Calculated properties

[DFT (r2SCAN)] Ni2IrPt2 [P63/mmc]: shear modulus μ = 104 GPa, modulus of elasticity = 273 GPa
[DFT (r2SCAN)] C2Nb2Zr [Immm, orthorhombic]: shear modulus μ = 135 GPa, modulus of elasticity = 332 GPa
[r2SCAN+U] alpha-NaO3V: shear modulus μ = 20.5 GPa, modulus of elasticity = 51.9 GPa
[DFT (r2SCAN)] Al3Ca [P63/mmc, hexagonal]: shear modulus μ = 37 GPa, modulus of elasticity = 93 GPa
[DFT (r2SCAN)] PaCu2Si2 [I4/mmm]: shear modulus μ = 66 GPa, modulus of elasticity = 170 GPa
[r2SCAN+rVV10] α-GaHO2: shear modulus μ = 85 GPa, modulus of elasticity = 214 GPa
[r2SCAN+rVV10] AsGaGeO6 [P312, trigonal]: shear modulus μ = 122 GPa, modulus of elasticity = 309 GPa
[r2SCAN+rVV10] Cu2Ga6Ti3Zn [Cmmm, orthorhombic]: shear modulus μ = 81 GPa, modulus of elasticity = 202 GPa